Simulation summary

r2SCAN gives a Cl substitutional on Se in zinc-blende mercury selenide (1 in 16) a cell parameter a of 6.211 Å, an average distance from the impurity site to the 4 nearest atoms of 2.942 Å and a ΔV_atom/V_atom of 1.344 %.
PBEsol predicts that Al₃InAsSb₃ (space group Pm, #6) has an average distance between Al and its 4 nearest neighbours of 2.630 Å and an average distance between In and its 4 nearest neighbours of 2.737 Å.